DFT results

With r2SCAN+rVV10, we obtain for the band of the O-H stretch of OH bonded to Si (2 modes per cell) at the reacting site before the step O-SiMe3* + AlCl3 → O-AlCl2* + SiMe3Cl (earlier: SiMe3(NMe2) binds at O-H and loses NMe2 as HNMe2) on hydroxylated (101) face of α-cristobalite SiO$_{2}$ with 4.9 OH nm⁻² present as single silanols (simulation cell of 1.6 nm²) (remark: not checked against measurements) an out-of-plane IR intensity per cell of 33 km/mol.
With DFT (PBEsol), we obtain for the band of the rock of CH3 bonded to Si (mixed with the wag of SiH2 bonded to C and Ge; 2 modes per cell) at the reacting site after the step SiH3CH3(g) → SiH2CH3* + H* (at two bonded surface atoms (bare Ge and bare Ge)) on otherwise hydrogen-terminated Si(110) surface (simulation cell of 1.3 nm²) (remark: not checked against measurements; the product may have lower forms; rough, from few k-points) a per-cell infrared absorption intensity summed over x and y in the surface plane of 160 km/mol.
Calculations on the band of the Mo-Cl stretch of Cl bonded to Mo and Ru (one mode per cell) at the reacting site before the step MoCl3* → MoCl2* + Cl* (earlier: MoCl5 dissociates at its bond to Cl, then the fragment gives Cl to the face) on adsorbate-free Ru(0001) (simulation cell of 1.0 nm²) with r2SCAN+rVV10 (remark: not checked against measurements; other bonds also changed, which the equation doesn't show) yield an out-of-plane IR intensity per cell of 2.4 km/mol.
Calculations on the band of the symmetric Mo-O stretch of O bonded to C and two Mo (2 modes per cell) at the reacting site after the step Ru(dmbd)(CO)3 → Ru(dmbd)(CO)2* + CO* (dmbd = 2,3-dimethylbutadiene) on adsorbate-free Mo(110) (simulation cell of 1.1 nm²) with r2SCAN+rVV10 (remark: not checked against measurements; the product may have lower forms) yield an out-of-plane IR intensity per cell of 0.1 km/mol.